trigonal SnPt2S2Se4 (No. 156), +1.5% uniaxial strain along [0001], other dimensions held | rev-vdW-DF2 | mean density of states in a window of roughly ±0.2 eV centred on EF 0.131 states/eV per atom | strain energy 0.243 meV/atom | uniaxial normal stress (compression negative) 0.419 GPa
orthorhombic Ta2Zn (No. 69) | vdW-DF-cx | mean density of states in a window of roughly ±0.2 eV centred on EF 0.793 states/eV per atom | avg. Fermi velocity vF 4.591 10⁵ m/s
trigonal Ti6In2N (No. 164), at 4.5 GPa | SOGGA | mean density of states in a window of roughly ±0.2 eV centred on EF 1.161 states/eV per atom
tetragonal PrRhNiGeSb (No. 129), on the lattice of PrRhNiSnSb | DFT (PBEsol) | mean density of states in a window of roughly ±0.2 eV centred on EF 2.151 states/eV per atom | spin polarization around the Fermi energy 73.24 % | highest spin moment of any atom 2.005 μ_B